Simulation summary

Hf2TiAl3 (P63/mmc), (10-10) surface, 9.2 Å film by HSE06 → electronic DOS in a window of about ±0.2 eV centered on the Fermi energy 0.672 states/eV per atom
ilmenite-type magnesium metagermanate(10-11), slab thickness = 16.4 Å by PBEsol → VBM depth below vacuum 5.93 eV
orthorhombic barium orthosilicate, point defect In(Si), 1 of 4 replaced by r²SCAN → substitutional energy 8.44 eV
SnGeSe2S (P21) by HSE06 → calculated bandgap energy 1.70 eV